First-principles data

Calculations on gaseous BMe2 (name: dimethylboron) with ωB97M-V//ωB97X-D3(BJ) yield a B 2p weight in the hole orbital created by vertical ionization of 57 %, a B 2s weight in the hole orbital created by vertical ionization of 15 %, a H 1s weight in the hole orbital created by vertical ionization of 14 %, a C 2p weight in the hole orbital created by vertical ionization of 4 %, a share of the vertical-ionization hole orbital not accounted for by the isolated atoms' occupied shells of 8 % and a √⟨r²⟩ of the orbital emptied upon vertical ionization of 1.6 Å. With ωB97M-V//ωB97X-D3(BJ), we obtain for gaseous B(CO) (name: carbonylboron) a B 2p weight in the hole orbital created by vertical ionization of 47 %, an O 2p weight in the hole orbital created by vertical ionization of 23 %, a C 2p weight in the hole orbital created by vertical ionization of 19 %, a share of the vertical-ionization hole orbital not accounted for by the isolated atoms' occupied shells of 12 % and a √⟨r²⟩ of the orbital emptied upon vertical ionization of 1.5 Å.